Computed values

When a surface Si atom (bonded to 3 Si, and to C of the adsorbate; 1.6 Å below the adsorbate-free surface's top heavy atom) beside reacted InMe3 (split into C2H7InO (with OH from the slab, with no bond to the surface) and CH3 (on Si)) on (111)-oriented silicon with its outermost atoms capped 1:1 by OH (surface coverage 0.87 nm⁻²) is calculated with HSE06 ΔSCF on r2SCAN+rVV10 geometries (remark: its lab check passed, but had no case like this; an idealized termination; other products may be lower), the core-level Si 2p3/2 binding energy (from the vacuum level of the adsorbate-free surface, calibrated to one measured line) is 103.94 eV and the core-level Si 2p3/2 binding-energy shift (relative to the substrate's own line) is 0.15 eV.